Computed values

Within r²SCAN+rVV10, the reaction BuSH → SBu* + H* (by S-H scission, opening one of the surface's Si-O bonds; BuSH = butanethiol) on low-cristobalite SiO<sub>2</sub>(101) carrying 4.9 surface-bound OCH<sub>3</sub> species per nm² (A = 1.63 nm² per cell) is found to have a d<sub>TS</sub>(H–O) of the bond formed in the reaction of 0.99 Å, a d<sub>TS</sub>(S–Si) of the bond formed in the reaction of 2.28 Å, a d<sub>TS</sub>(S–H) of the bond cleaved in the reaction of 2.05 Å, a d<sub>TS</sub>(O–Si) of the bond cleaved in the reaction of 2.15 Å and a TS imaginary frequency (lower bound) of 44 cm^-1.